Simulation summary

According to PBEsol ΔSCF on r2SCAN+rVV10 geometries, a C atom (in C3H9O3Si; bonded to 3 H and O; one of 3 alike) of the adsorbed product of the step O-H* + SiPh(OMe)3 → O-Si(OMe)3* + C6H6 on amorphous SiO₂ with a surface OH density of 4.1 nm⁻² (coverage 0.69 per nm²) (remark: not checked against measurements; one small patch, and a learned potential made the glass; the surface is metastable, as it has a lower form; the product may have lower forms) has a core-level C 1s binding-energy shift (relative to C bonded to 3 H and O in gaseous SiPh(OMe)3) of 0.00 eV.

At the LAK on r2SCAN geometries level, an In atom (neighbours O at 2.03, 2.05, 2.14, 2.16 and 2.62 Å; nearest metal Zn at 3.12 Å; 4.28 Å from the defect) at an O vacancy (charge +1; the missing O was bonded to 2 Ga and 1 Zn; nearest metals Ga at 1.9 Å, Zn at 2.6 Å, Ga at 2.9 Å, Zn at 3.1 Å and Zn at 3.2 Å) in amorphous indium gallium zinc oxide with an atomic ratio of In:Ga:Zn = 1:1:2 (remark: a learned potential made the glass; this form is never the stable one in HSE06) shows a net s spin on the atom (in its PAW sphere) of 0.002 electrons, a net p spin on the atom (in its PAW sphere) of 0.001 electrons and a net d spin on the atom (in its PAW sphere) of 0.000 electrons.

At the transition-state theory with Eckart tunneling on ωB97M-V//ωB97X-D3(BJ) level, the gas-phase ligand exchange TiCl4 + Si2H6 → TiHCl3 + SiH3SiH2Cl (remark: not checked against measurements) shows a log10 of the rate constant in cm³ molecule⁻¹ s⁻¹ (100 °C, high-pressure limit) of -30.4, a log10 of the rate constant in cm³ molecule⁻¹ s⁻¹ (200 °C, high-pressure limit) of -26.8, a log10 of the rate constant in cm³ molecule⁻¹ s⁻¹ (300 °C, high-pressure limit) of -24.5 and a log10 of the rate constant in cm³ molecule⁻¹ s⁻¹ (400 °C, high-pressure limit) of -22.8.

According to scalar-relativistic CCSD(T), a neutral Ar atom interacting with a neutral Pt atom in vacuum (lowest electronic state found, relative to the separate atoms) (remark: not checked against measurements; lacks spin-orbit coupling, which matters here) has an interaction energy (2.8 Å apart) of 0.045 eV.